With HSE06, we obtain for Cd5ZnS4Te2 in P3m1 a theoretical width of the largest electronic gap close to E_F of 0.680 eV and a theoretical E_gap (HOMO-LUMO) of 0.680 eV.
With HISS, we obtain for a neutral missing As atom (site 4 of 7) in In4GaAl2As7 in Cm (42-atom simulation cell) (remark: doubtful) a theoretical width of the largest electronic gap close to E_F of 0.993 eV and a total magnetic moment per cell of 1 μ_B.
Calculations on Al replacing vanadium in NbVO5 in Pnma (site fraction 1/4) with HSE06 (remark: doubtful: the moment doesn't fit the electron count, so bands are partly filled on this k-mesh) yield a theoretical width of the largest electronic gap close to E_F of 2.267 eV, a theoretical E_gap (HOMO-LUMO) of 0.000 eV, a total magnetic moment per cell of 1 μ_B and a largest local spin magnetic moment μ_spin of 0.249 μ_B.
Calculations on P substituting for S in BaAg2SiSTe3 in P1 (1 in 4) with r²SCAN yield a theoretical width of the largest electronic gap close to E_F of 0.525 eV and a theoretical E_gap (HOMO-LUMO) of 0.000 eV.
Calculations on Pb replacing Sb in Nb3Sb2Te5 in I-43m (site fraction 1/8) with r²SCAN+rVV10 yield a theoretical width of the largest electronic gap close to E_F of 0.760 eV and a theoretical E_gap (HOMO-LUMO) of 0.000 eV.
Calculations on a neutral Ga antisite on the Al site (site 1 of 4) in ordered In0.125Ga0.375Al0.5P in R3m (48-atom simulation cell) with HSE06 yield a theoretical width of the largest electronic gap close to E_F of 1.881 eV and a theoretical E_gap (HOMO-LUMO) of 1.881 eV.
With DD-r²SCANH, we obtain for a neutral Ni vacancy in ScNiAlO4 in Imma (28-atom cell) (remark: not the ground state) a theoretical width of the largest electronic gap close to E_F of 1.308 eV, a total magnetic moment per cell of 4 μ_B and a largest local spin magnetic moment μ_spin of 1.743 μ_B.
With HSEsol, we obtain for RbAgSiF6 in P312 a theoretical width of the largest electronic gap close to E_F of 5.298 eV and a theoretical E_gap (HOMO-LUMO) of 5.298 eV.